formula & space group & method & lowest zone-center optical phonon frequency (negative if imaginary) [1/cm] \\
\hline
Zr$_{4}$RuCu & Cmmm, no. 65 & HISS & 114.3 \\